| compound | space group | case | theory | remark | result |
|---|---|---|---|---|---|
| CH2 on OH/H-terminated Si(100)-(2×1), one of each per dimer, with the OH groups all on one side of the dimer row | - | undissociated, 0.85 molecules/nm² | ωB97M-V//r2SCAN+rVV10 | not checked against measurements; at best metastable, as a reacted form is lower in r2SCAN+rVV10; a bond of the surface opens | E_ads (negative for stable adsorption) -1.50 eV |
| single Ir adatom on the Cu(111) surface | - | - | transition-state theory on r2SCAN+rVV10 | this method missed its lab check on barriers; only a scale, as the barrier is under 3 kT | site-to-site jump frequency per path along the easiest direction at 25 °C 4.3e+11 s⁻¹; site-to-site jump frequency per path along the easiest direction at 100 °C 5.6e+11 s⁻¹; site-to-site jump frequency per path along the easiest direction at 250 °C 7.7e+11 s⁻¹; site-to-site jump frequency per path along the easiest direction at 400 °C 9.2e+11 s⁻¹ |
| metal-insulator-metal stack (amorphous Al2O3, TiN(001) electrodes) | - | Ti atom (bonded to 5 N at 2.03 to 2.19 Å and 1 O at 2.18 Å; in the electrode's outer plane) in a stack | LAK ΔSCF on r2SCAN geometries | atoms' shifts narrowly missed their lab check; one small model of the interface; the stack has a lower, rebuilt form | Fermi-level-referenced Ti 2p3/2 binding energy (calibrated with one measured line) 455.26 eV; Ti 2p core-level shift relative to the mean binding energy inside the electrode 0.21 eV |
| gallium mononitride | - | Ag_i diffusion, path: the lowest for long-range travel within one plane, charge +1 | DFT (PBEsol) | a rival form or path lies close; not checked against measurements | minimum eigenvalue of ΔP_ij = P_ij(saddle) − ⟨P_ij(ground state)⟩, averaged over orientations, P being the elastic dipole tensor (positive for expansion) -2.8 eV; intermediate principal value of the saddle-point elastic dipole tensor relative to the orientation-averaged ground state (positive = expansive) 1.0 eV; ΔP_max, largest principal elastic dipole of the transition state after subtracting the orientation-averaged ground-state dipole (positive for dilatation of the crystal) 2.6 eV |
| Mn at the Σ5 (310)[001] symmetric tilt grain boundary in fcc Rh | - | one solute atom per 0.91 nm² | DFT (PBEsol) | only its sign in r2SCAN was checked against measurements | Δ(2γ_int) per solute atom in the Rice-Wang model, solute at its most stable site on either fracture surface (negative = embrittling) -0.37 eV |
| bare Mo(110) slab | - | (1-ethyl-1,4-cyclohexadiene)(ethylbenzene)ruthenium adsorbed, supercell area of 1.12 nm² | RPBE//r2SCAN+rVV10 | not checked against measurements; crowded by its periodic images; the adsorbed molecule has a nearly broken bond | molecular adsorption energy (negative if bound) -0.79 eV |
| rock-salt YSb | Fm-3m | - | r2SCAN + Boltzmann transport with electron-phonon scattering | this method missed its lab check on Hall coefficients for a constant mean free path; without dispersion, so weakly bound layers or chains may lie too far apart; may not be converged | ordinary Hall coefficient R_0 in the weak-field limit at 295 K (negative for electron-like carriers) 2.29 ×10⁻¹⁰ m³/C; 295 K carrier Hall mobility (phonon scattering only) 9.0 cm2/V·s |
| gas-phase reaction Si(CH3)3(N(CH3)2) + cyclo[NHSiH2NHSiH2] → Si(CH3)3(cyclo[NSiH2NHSiH2]) + HN(CH3)2 | - | second reactant: a molecular model of a silazane ring of two Si; surface modeled: silicon nitride | ωB97M-V//ωB97X-D3(BJ) | not checked against measurements; a structure keeps a stray imaginary mode | activation enthalpy ΔH‡ at 298 K for the singlet pathway from isolated reactants 107.4 kJ mol⁻¹ |
| gas-phase oxidative addition of Si2H6 to PtCl2(CO) to form Pt(SiH3)2Cl2(CO) | - | - | PBE0-D3(BJ)//ωB97X-D3(BJ) | the same calculation in ωB97M-V missed its lab check on transition metals' reaction enthalpies; a species has a lower, rearranged form | ΔH of reaction at 298 K -170.6 kJ mol⁻¹ |
| gas-phase dissociative electron attachment e⁻ + PO(OMe) → PO⁻ + OCH3 | - | - | PBE0-D3(BJ)//ωB97X-D3(BJ) | not checked against measurements | thermodynamic threshold (T = 0 K) 2.90 eV |
| dissociation of adsorbed SiCl(CH3)3 into adsorbed Si(CH3)3 and Cl on Ni(111) | - | - | rev-vdW-DF2 | this method missed its lab check | activation energy from the adsorbed reactant 0.68 eV; transition-state energy relative to the gas-phase reactant 0.11 eV |
| hydroxylated MgO(111), with 13.1 bridging OH per nm² | - | surface O atom (bonded to 3 Mg, and to Hf of the adsorbate; 0.1 Å above the adsorbate-free surface's top heavy atom) beside the adsorbed product of the step O-H* + Hf(NMe2)4 → O-Hf(NMe2)3* + HNMe2, coverage 1.09 per nm² | PBEsol ΔSCF on r2SCAN+rVV10 geometries | its lab check passed, but had no case like this; the product may have lower forms | O 1s core-electron binding energy (CEBE) from the adsorbate-free substrate's vacuum level on a scale anchored to one measured line 532.04 eV; O 1s binding energy shift relative to the substrate peak -0.32 eV |